First-principles data

formula, space group, system, functional, remark, result
Na3BrI2, I4/mmm, -, r2SCAN-L, -, average electron effective mass 0.32 m0
Fe₂Sc₄Si₃Ge, Cm, -, HISS, -, D(E) averaged from about 0.4 eV below to about 0.4 eV above EF 0.238 states/eV per atom
Ti3AgTe6, R-3, "(10-10) surface, 7.6 Å film", DFT-r2SCAN, -, work function Φ 4.85 eV
WTiSn₂S₈, C2/m, "neutral S-on-Sn antisite (S_{Sn}), 24-atom host supercell", r2SCAN+SOC, doubtful: the cell's symmetry or starting geometry may have kept it from a lower structure, D(E) averaged from about 0.4 eV below to about 0.4 eV above EF 0.315 states/eV per atom